Simulation summary

Calculations on O vacancy with 2 added F atoms near the amorphous HfO2/amorphous InGaZnO4 interface (6.3 Å into the amorphous InGaZnO4 from interface 1) with HSE06 (remark: one site in one model; shallow levels aren't counted) yield a Fermi-level-independent charge state in the band gap of amorphous InGaZnO4 of 0.00 e. With RPBE, we obtain for interstitial O at the Σ7 (321)[-111] symmetric tilt grain boundary in CsCl-type NiAl (1.09 solute atoms per nm²) (remark: not checked against measurements) an energy of segregation from the same kind of site in bulk NiAl to the most stable site (negative if bound) of -1.34 eV. With a mean-field microkinetic model on RPBE//rev-vdW-DF2 (worse than guessing on published processes), we obtain for thermal ALD of CoAl on Al/Co-terminated CoAl(110) from CoCl2, then AlH3(N(CH3)3) (doses: 10 Pa for 2 s then 100 Pa for 10 s, with 5 s purges) (remark: this model missed its lab check; growth from the precursor alone may be false; unlimited, CVD-like growth from an endless supply of gas, off the film's composition; the amount may depend on the film's assumed reach; the co-reactant alone keeps depositing its own metal) a net Al loading per cycle at T = 200 °C of 29000 atoms/nm² and a net Co loading per cycle at T = 200 °C of 51 atoms/nm². With r2SCAN+rVV10, we obtain for a C atom (in C4F6; bonded to F and 2 C, and to Si of the surface) of reacted hexafluorobutadiene (turned into C5H3F6 (with CH3 from the slab, on Si)) on (101)-oriented α-cristobalite SiO2 with 4.9 × 10¹⁴ surface Si-CH3 groups/cm² (coverage 0.61 per nm²) (remark: other products may be lower) a bond length d(C-F) of 1.40 Å, a length of the shortest carbon–carbon bond of 1.49 Å, a maximum C–C bond length of 1.54 Å, a length of the C-Si bond to the substrate of 1.94 Å and a height relative to the topmost heavy atom of the surface before adsorption of -0.3 Å. With HSE06 on r2SCAN geometries, we obtain for an In atom (neighbours O at 2.02, 2.11, 2.16, 2.20 and 2.26 Å; nearest metal Zn at 3.03 Å; 5.02 Å from the defect) at an O vacancy (charge +1; the missing O was bonded to 2 In and 2 Zn; nearest metals Zn at 1.9 Å, In at 2.2 Å, In at 2.3 Å, Zn at 2.5 Å and Zn at 3.2 Å) in amorphous phase of InGaZnO4 (270 K/ps quench) (remark: not checked against measurements; a learned potential made the glass; this method's Ga and In couplings were 30 to 70% too small in two measured radicals; the isotropic part lacks core polarization; this form is never the stable one in HSE06) an isotropic hyperfine constant A_iso of ¹¹⁵In of 108 MHz, a smallest-magnitude principal value of the ¹¹⁵In hyperfine tensor of 105 MHz, an intermediate-magnitude principal value of the ¹¹⁵In hyperfine tensor of 105 MHz and a ¹¹⁵In hyperfine coupling tensor principal component (largest in magnitude) of 113 MHz. With a mean-field microkinetic model on RPBE//rev-vdW-DF2 (worse than guessing on published processes), we obtain for thermal ALD of MoSi2 on Si-terminated tetragonal MoSi2(112) from MoI4, then SiH3N(CH3)2 (doses: 10 Pa for 2 s then 100 Pa for 10 s, with 5 s purges) (remark: this model missed its lab check; growth from the precursor alone may be false; some by-products' volatility is assumed; saturation is unsure, as dense layers rebuild the surface; no growth of MoSi2; that may be false, as this functional puts deposition too far uphill; not yet steady) a net Mo loading per cycle at T = 100 °C of 0.015 atoms/nm², a net Si loading per cycle at T = 100 °C of -0.014 atoms/nm², a net Mo loading per cycle at T = 200 °C of 0.0077 atoms/nm² and a net Si loading per cycle at T = 200 °C of 0.00 atoms/nm². With BEEF-vdW on rev-vdW-DF2 geometries, we obtain for an ordered monolayer of the thiol C8H18S (R-SH → RS* + H*, R = octyl, H* on a surface anion) on bare (-111)-oriented monoclinic HfO2 surface (4.58 molecules per nm², 2 per cell) (remark: this kind of calculation missed its lab check; such changes were mostly too negative; protons moved, so the layer isn't quite the equation's product) a WF shift vs. uncoated substrate (flat-band vacuum-level step) of -0.66 eV. Calculations on Rh on Si's site in β-Si3N4 (P63/m) (net spin 0 μB at charge -3 and 1 μB at charge -4) with DD-r2SCAN (remark: one charge is never the lowest (negative U); the spin is unsure; an unsure charge correction; such values missed their lab check) yield a reorganisation energy λ for q = -3, starting at the q = -4 equilibrium geometry of 1.17 eV, a Huang–Rhys factor on the q = -3 potential energy surface, starting from the q = -4 structure of 30, an effective phonon energy ħΩ in charge state -3, along the -3/-4 configuration coordinate of 33 meV, a reorganisation energy λ for q = -4, starting at the q = -3 equilibrium geometry of 0.98 eV, a Huang–Rhys factor on the q = -4 potential energy surface, starting from the q = -3 structure of 30 and an effective phonon energy ħΩ in charge state -4, along the -3/-4 configuration coordinate of 27 meV. Calculations on a Zn atom (bonded to 4 O at 1.90 to 2.08 Å) in amorphous In-Ga-Zn-O (In:Ga:Zn = 2:1:1) (defect-free, quenched sample 3) with LAK on r2SCAN geometries (remark: such values missed their lab check; a learned potential made the glass) yield a C_Q (e²qQ/h) of ⁶⁷Zn of -24.6 MHz. Calculations on the reaction Ti(NMe2)4 → Ti(NMe2)3* + NMe2* (Ti(NMe2)4 = tetrakis(dimethylamido)titanium) on bare Ru(0001) surface (1.01 nm² cell) with r2SCAN+rVV10 yield a dTS(Ti–N) of the bond cleaved in the reaction of 2.48 Å and a lower bound on the imaginary frequency along the reaction coordinate at the transition state of 213 1/cm. Calculations on gaseous SiMe(NH2)3 with PBE0-D3(BJ) yield a dipole moment of the molecule, μ of 0.75 D, a HOMO eigenvalue of -6.76 eV, a calculated H-L gap of 6.43 eV, a ZPVE of 305.5 kJ mol⁻¹, a S° at T = 298 K of 362 J/(mol K) and an ω of the strongest IR band (harmonic) of 928 1/cm. With B3LYP-D4/C-PCM, we obtain for the first intermediate in the aqueous cleavage of the Sn-O bond of Sn(CH3)(OH)2-OSn(OH)2CH3 (a cluster model of a tin-oxo resist) by HO2⁻ (keeping its O-O bond) (3 further explicit waters, etchant at 1 mol/L, a path on which the metal first binds the new group; at this point: with the bond whole and a new group other than water on the metal) a r(Sn–O_leaving) of 1.991 Å. With PBEsol, we obtain for In-substituted wurtzite Al0.75Sc0.25N (4.17% cation-site substitution) (stress-free, one quasi-random Al34Sc12In2N48 cell, uniform polarization reversal through the layered hexagonal structure) (remark: not checked against measurements) a polarization reversal barrier of 108.9 meV per formula unit, an energy difference between the reversed and initial states at fixed dopant positions of 6.1 meV per formula unit and a c-axis spontaneous polarization, half the polarization change on switching of 116.4 μC/cm². With HSE06+rVV10 on r2SCAN+rVV10 geometries, we obtain for W on free-standing 1L h-BN with a V_B under +6% biaxial strain (tensile) (remark: not checked against measurements; assumes that the spin changes freely; leaving the opening costs more) a cross-layer diffusion barrier starting at the landing site of 0.27 eV. Calculations on the VCl3 + NCO dissociation channel of the isolated VCl3(NCO) molecule with ωB97M-V//ωB97X-D3(BJ) (remark: not checked against measurements) yield a BDE(0 K) of 2.98 eV. Calculations on the etch step CH3F(g) → CH3 (on 1 O) + F (on 1 Al) (CH3F breaking its C-F bond) on bare (0001) face of alpha-phase Al2O3 (1.37 nm² cell) with r2SCAN+rVV10 (remark: not checked against measurements) yield a barrier height measured from the adsorbed state of 1.19 eV, a transition-state energy relative to the separated reactants of 0.12 eV and an activation energy of the reverse reaction of 2.05 eV.